free pair of neutral argon atoms, spin treatment: unrestricted, state: lowest found / scalar-relativistic Hartree-Fock (remark: unlike r2SCAN's) / twice the total spin projection (2S_z) at 0.3 Å: 0.00 / twice the total spin projection (2S_z) at 0.7 Å: 6 / twice the total spin projection (2S_z) at 1.1 Å: 2
niobium–tantalum neutral-atom pair in isolation, spin treatment: unrestricted, state: lowest found / scalar-relativistic PBE0 (remark: unlike r2SCAN's) / twice the total spin projection (2S_z) at 2 Å: 2
an isolated pair of neutral Nb and Xe atoms, lowest electronic state found, spin-unrestricted / scalar-relativistic ωB97M-V (remark: unlike r2SCAN's) / twice the total spin projection (2S_z) at 1.8 Å: 3
germanium–lead neutral-atom pair in isolation, spin treatment: unrestricted, state: lowest found / scalar-relativistic LDA (remark: unlike r2SCAN's) / twice the total spin projection (2S_z) at 0.4 Å: 2 / twice the total spin projection (2S_z) at 0.45 Å: 2 / twice the total spin projection (2S_z) at 2 Å: 0.00
zinc–osmium neutral-atom pair in isolation, spin treatment: unrestricted, state: lowest found / scalar-relativistic LDA (remark: unlike r2SCAN's) / twice the total spin projection (2S_z) at 1.4 Å: 0.00 / twice the total spin projection (2S_z) at 1.8 Å: 2
germanium–tantalum neutral-atom pair in isolation, spin treatment: unrestricted, state: lowest found / scalar-relativistic LDA (remark: unlike r2SCAN's) / twice the total spin projection (2S_z) at 1.6 Å: 1 / twice the total spin projection (2S_z) at 1.8 Å: 1 / twice the total spin projection (2S_z) at 2 Å: 1 / twice the total spin projection (2S_z) at 2.2 Å: 1
an isolated pair of neutral Ga and Tl atoms, lowest electronic state found, spin-unrestricted / scalar-relativistic r2SCAN / twice the total spin projection (2S_z) at 1.5 Å: 2 / twice the total spin projection (2S_z) at 1.6 Å: 2 / twice the total spin projection (2S_z) at 1.8 Å: 2 / twice the total spin projection (2S_z) at 2 Å: 2 / twice the total spin projection (2S_z) at 2.2 Å: 2 / twice the total spin projection (2S_z) at 2.4 Å: 2
potassium–tin neutral-atom pair in isolation, spin treatment: unrestricted, state: lowest found / scalar-relativistic LDA (remark: unlike r2SCAN's) / twice the total spin projection (2S_z) at 0.5 Å: 1 / twice the total spin projection (2S_z) at 0.9 Å: 1
ruthenium–lanthanum neutral-atom pair in isolation, spin treatment: unrestricted, state: lowest found / scalar-relativistic Hartree-Fock (remark: unlike r2SCAN's) / twice the total spin projection (2S_z) at 0.7 Å: 3
beryllium–thallium neutral-atom pair in isolation, spin treatment: unrestricted, state: lowest found / scalar-relativistic LDA (remark: unlike r2SCAN's) / twice the total spin projection (2S_z) at 1.8 Å: 1
an isolated pair of neutral Mn and Ge atoms, lowest electronic state found, spin-unrestricted / scalar-relativistic LDA (remark: unlike r2SCAN's) / twice the total spin projection (2S_z) at 1.4 Å: 3
an isolated pair of neutral Mo and In atoms, lowest electronic state found, spin-unrestricted / scalar-relativistic r2SCAN / twice the total spin projection (2S_z) at 0.8 Å: 1 / twice the total spin projection (2S_z) at 0.9 Å: 1 / twice the total spin projection (2S_z) at 1 Å: 1 / twice the total spin projection (2S_z) at 1.1 Å: 1 / twice the total spin projection (2S_z) at 1.2 Å: 1 / twice the total spin projection (2S_z) at 1.3 Å: 1
an isolated pair of neutral Br and Ag atoms, lowest electronic state found, spin-unrestricted / scalar-relativistic ωB97M-V (remark: unlike r2SCAN's) / twice the total spin projection (2S_z) at 0.4 Å: 2
argon–lanthanum neutral-atom pair in isolation, spin treatment: unrestricted, state: lowest found / scalar-relativistic Hartree-Fock (remark: unlike r2SCAN's) / twice the total spin projection (2S_z) at 2.8 Å: 3
an isolated pair of neutral Se and Te atoms, lowest electronic state found, spin-unrestricted / scalar-relativistic MP2 (remark: unlike r2SCAN's) / twice the total spin projection (2S_z) at 0.35 Å: 2
aluminum–antimony neutral-atom pair in isolation, spin treatment: unrestricted, state: lowest found / scalar-relativistic r2SCAN / twice the total spin projection (2S_z) at 0.6 Å: 2 / twice the total spin projection (2S_z) at 0.7 Å: 0.00 / twice the total spin projection (2S_z) at 0.8 Å: 0.00 / twice the total spin projection (2S_z) at 0.9 Å: 0.00 / twice the total spin projection (2S_z) at 1 Å: 0.00 / twice the total spin projection (2S_z) at 1.1 Å: 0.00
chlorine–hafnium neutral-atom pair in isolation, spin treatment: unrestricted, state: lowest found / scalar-relativistic CCSD(T) (remark: unlike r2SCAN's) / twice the total spin projection (2S_z) at 1.2 Å: 1
beryllium–zinc neutral-atom pair in isolation, spin treatment: unrestricted, state: lowest found / scalar-relativistic ωB97M-V (remark: unlike r2SCAN's) / twice the total spin projection (2S_z) at 1.6 Å: 0.00
titanium–germanium neutral-atom pair in isolation, spin treatment: unrestricted, state: lowest found / scalar-relativistic CCSD(T) (remark: unlike r2SCAN's) / twice the total spin projection (2S_z) at 2 Å: 0.00
an isolated pair of neutral He and Al atoms, lowest electronic state found, spin-unrestricted / scalar-relativistic r2SCAN / twice the total spin projection (2S_z) at 1.2 Å: 1 / twice the total spin projection (2S_z) at 1.3 Å: 1 / twice the total spin projection (2S_z) at 1.4 Å: 1 / twice the total spin projection (2S_z) at 1.5 Å: 1 / twice the total spin projection (2S_z) at 1.6 Å: 1 / twice the total spin projection (2S_z) at 1.8 Å: 1
an isolated pair of neutral Cd and Sb atoms, lowest electronic state found, spin-unrestricted / scalar-relativistic MP2 (remark: unlike r2SCAN's) / twice the total spin projection (2S_z) at 2.4 Å: 3
niobium–osmium neutral-atom pair in isolation, spin treatment: unrestricted, state: lowest found / scalar-relativistic PBE0 (remark: unlike r2SCAN's) / twice the total spin projection (2S_z) at 0.8 Å: 1
manganese–lead neutral-atom pair in isolation, spin treatment: unrestricted, state: lowest found / scalar-relativistic r2SCAN (remark: spin-contaminated, so the true ground state's may differ) / twice the total spin projection (2S_z) at 1.2 Å: 1 / twice the total spin projection (2S_z) at 1.3 Å: 1 / twice the total spin projection (2S_z) at 1.4 Å: 1 / twice the total spin projection (2S_z) at 1.5 Å: 3 / twice the total spin projection (2S_z) at 1.6 Å: 3 / twice the total spin projection (2S_z) at 1.8 Å: 3
fluorine–tungsten neutral-atom pair in isolation, spin treatment: unrestricted, state: lowest found / scalar-relativistic CCSD(T) (remark: unlike r2SCAN's) / twice the total spin projection (2S_z) at 1.6 Å: 3